{"formula": "a-HfO2 with OH coverage of 6.7 nm⁻²", "case": "surface Hf atom (bonded to 6 O, and to F of the adsorbate; 3.3 Å below the adsorbate-free surface's top heavy atom) beside intact adsorbed SiMe3F, adsorbed at an areal density of 0.84/nm²", "xc": "r²SCAN+rVV10", "remark": "one small patch, and a learned potential made the glass", "shortest Hf–O bond [angstrom]": 1.98, "maximum Hf–O bond length [angstrom]": 2.25, "hafnium–fluorine bond distance to the adsorbate [angstrom]": 2.36}